OH-terminated m-ZrO2(-111) (4.5 bridging OH nm⁻²), Hf atom (in C7H12HfNO; bonded to O, N and 5 C, and to 2 O of the surface) of the adsorbed product of the step O-Hf(C5H5)(NMe2)2* + H2O → O-Hf(C5H5)(NMe2)(OH)* + HNMe2 (earlier: HfCp(NMe2)3 binds at O-H and loses NMe2 as HNMe2), coverage 0.75 per nm² / PBEsol ΔSCF on r2SCAN+rVV10 geometries (remark: its lab check passed, but had no case like this; its calibration, in a metal, may not carry over; the product may have lower forms; less sure for a transition metal in a compound) / hafnium 4f7/2 ionisation energy referred to the adsorbate-free surface's vacuum level after calibration against a single measured line: 20.52 eV
amorphous Al2O3 surface with an OH density of 7.2 nm⁻², reaction O-H* + MoO2Cl2 → O-MoO2Cl* + HCl at a full inhibitor layer of butylamine (bound by BuNH2 + OH* → C4H10N* + H2O; 3.6 per nm²), 1.11 nm² cell / HSE06-D3(BJ)//r2SCAN+rVV10 (remark: not checked against measurements; one patch of a glass that a learned potential made; the separated products may be too high; the slab has a lower form) / ΔEr for non-interacting reactants going to non-interacting products: -0.53 eV
nickel monosilicide [#62], suspended (001)-oriented film, 0.84 nm in thickness,, 12 atomic layers, both faces Si-terminated and cut 0.59 Å above the next Ni layer, with 5.9 O atoms/nm² adsorbed in an ordered layer on the top face, 300 K, current along [010] / PBEsol on rescaled r2SCAN geometries (remark: not checked against measurements) / width-normalised Sharvin conductance GSh/W: 5.62 G₀/nm / ballistic electrical conductance divided by cross-section area: 0.523 ×10¹⁵ S/m² / ballistic conductance per unit area relative to bulk: 0.905 / electrical conductivity normalized to the bulk value for the same constant relaxation time: 0.655
gas-phase reaction Hf(CH3O)(MeCp)2(CH3) + Si(NH2)4 → Hf(CH3O)(MeCp)2(NH2) + Si(CH3)(NH2)3, second reactant: a molecular model of an amino group; surface modeled: silicon nitride / transition-state theory with Eckart tunneling on PW6B95-D3(BJ)//ωB97X-D3(BJ) (remark: not checked against measurements; another of the model's groups binds in the highest saddle, which may lie too low; part of the path wasn't followed, so the barrier may be higher) / log10 of the high-pressure-limit rate constant (cm³ molecule⁻¹ s⁻¹) at 100 °C: -28.6 / log10 of the high-pressure-limit rate constant (cm³ molecule⁻¹ s⁻¹) at 200 °C: -26.2 / log10 of the high-pressure-limit rate constant (cm³ molecule⁻¹ s⁻¹) at 300 °C: -24.5 / log10 of the high-pressure-limit rate constant (cm³ molecule⁻¹ s⁻¹) at 400 °C: -23.4
rhombohedral perovskite lanthanum aluminum oxide, arsenic-for-aluminum substitution, with the pure elements as reservoirs / hybrid DFT (HSE06) (remark: not checked against measurements) / defect formation energy at mid-gap: 5.91 eV / lowest-formation-energy charge state at midgap: 2 e / charge-state +2 formation energy (EF at the VB maximum): 0.49 eV / charge-state 0 formation energy (EF at the VB maximum): 8.07 eV
Al7BN8 [Cm], Zn on Al's site, an ordered alloy, on the 4b site with 4 N neighbours at a mean 1.90 Å / DD-RSH-CAM (remark: a charge may not be stable; the carriers may be the host's own; this method missed its lab check) / (-1/-3) CTL above the VBM: 5.66 eV / (-1/-3) CTL below the CBM: 0.25 eV
SiBr2Cl_ads → SiBrCl_ads + Br_ads on silicon-terminated Mo3Si(110) / RPBE//rev-vdW-DF2 (remark: not checked against measurements) / ΔE_rxn (species adsorbed separately): 0.00 eV
electron-impact ion-pair formation from gas-phase NbO(NH2)3 giving Nb(NH2)3⁺ and O⁻ / CCSD(T)//ωB97X-D3(BJ) (remark: not checked against measurements; some of this molecule's thresholds have a large triples correction; a structure keeps a stray imaginary mode) / Eth (thermochemical, 0 K): 12.43 eV
substitutional Ag at the Si site 4.4 Å below the Co/Si-terminated CoSi(100) surface / rev-vdW-DF2 / Δz of Ag from the topmost clean-surface atoms (positive outward): -4.37 Å / off-centre displacement of the silver atom: 0.03 Å / closest silver–cobalt contact distance: 2.50 Å / closest silver–silicon contact distance: 2.68 Å / atoms-in-molecules (AIM) charge of silver: -0.24 e / maximum host-atom displacement Δr_max: 0.24 Å
SiCO glass without hydrogen (carbon content 9 at.%, represented by Si42C10O64), reaction Si-C + H2O → Si-OH + H-C of one molecule with one Si-C bond, at one 1.87 Å bond picked as typical, with the attacked Si bonded to 2 O and 2 C, and the leaving C to 4 Si at angles of 101°, 105° and 127° to the bond / r2SCAN on r2SCAN+rVV10 geometries (remark: barely checked against measurements; the glass is a bond-switching model; probably about 0.2 eV too low, to judge by coupled cluster on molecules) / energy of the activated complex relative to the free gas and the bare glass: 2.50 eV / reaction barrier measured from the molecule's most stable state beside the bond: 2.27 eV
gas-phase reaction RuOF4 → RuOF3 + F / CCSD(T)//PBE0-D3(BJ) (remark: not checked against measurements) / enthalpy of reaction at 298 K: 286.3 kJ mol⁻¹
c-boron nitride, hafnium-for-boron substitution / DD-RSH-CAM (remark: this method missed its lab check on levels) / no-phonon line energy for hole trapping by the defect in charge state 0: 5.61 eV / relaxation energy for hole capture in charge state 0: 0.63 eV / avg. phonon energy (h⁺ capture at q = 0): 104 meV / classical barrier height Eb for nonradiative h⁺ capture at q = 0: 9.92 eV / photoluminescence peak energy for radiative recombination of a valence-band hole with the defect in charge state 0: 4.98 eV / PL FWHM (300 K, hole capture, initial charge 0): 0.61 eV
bare GaN(10-10), etch step *NH + HF(g) → F (on 1 Ga) + *NH-H (HF splitting its H-F bond; once the site has reacted with 1 HF), 0.99 nm² cell / transition-state theory on RPBE//r2SCAN+rVV10 (remark: not checked against measurements; a higher saddle may lie on the way) / base-10 logarithm of the reaction rate in s⁻¹ per unoccupied site, starting from the gaseous reactant at 1 Torr and 250 °C: 0.5 / base-10 logarithm of the reaction rate in s⁻¹ per unoccupied site, starting from the gaseous reactant at 1 Torr and 600 °C: 1.4 / log10 of the forward rate constant (s⁻¹) at 25 °C, starting from the adsorbed reactant: -1.6 / log10 of the forward rate constant (s⁻¹) at 250 °C, starting from the adsorbed reactant: 4.7 / log10 of the forward rate constant (s⁻¹) at 600 °C, starting from the adsorbed reactant: 8.1
WNiP [P-62m], r2SCAN structure / DFT (r2SCAN) / G/A (ballistic) across (0001): 0.462 ×10¹⁵ S/m² / G/A (ballistic) across (10-10): 0.479 ×10¹⁵ S/m² / G/A (ballistic) across (11-20): 0.476 ×10¹⁵ S/m² / G/A (ballistic) across (10-11): 0.477 ×10¹⁵ S/m²
low-density non-crystalline InGaZnO4 (mass density 5.53 g/cm³), O atom (bonded to 1 In and 2 Ga; to 2 In and 2 Ga without the defect; 3.96 Å from the defect) at interstitial H (charge -1; as H on metal; nearest metals Zn at 1.7 Å, Ga at 1.8 Å, Zn at 2.2 Å, Ga at 2.9 Å and Ga at 3.1 Å) / DFT (r2SCAN) (remark: such values missed their lab check; a learned potential made the glass; usually not the lowest form at this charge) / ¹⁷O quadrupole coupling constant (C_Q): 4.58 MHz / asymmetry parameter of the nuclear quadrupole interaction: 0.43
the reaction Mo(C6H6)2* → Mo(cyclo[CCHCHCHCHCH])(C6H6)* + H* on Mo(110) precovered with 11.4 O per nm², 1.75 nm² cell / RPBE//rev-vdW-DF2 (remark: this method puts whole depositions too far uphill; includes a transfer of charge that depends on the cell, and is probably overstated; the layer rearranges into a higher form than its reference, and a lower one may exist; the layer has a lower arrangement that the search missed) / ΔE_rxn (species adsorbed separately): 0.66 eV